an As vacancy near the interface of Al2O3 on cation-terminated In0.5Ga0.5As(001), 7.9 Å into the In0.5Ga0.5As from interface 1, the upper cation-terminated (001) face of In0.5Ga0.5As against Al2O3, at a site bonded to 2 Ga + 2 In by TASK (remark: one site in one model; shallow levels aren't counted) => stable charge with the Fermi level at the VBM of In0.5Ga0.5As 1 e, stable charge with the Fermi level at the CBM of In0.5Ga0.5As -1 e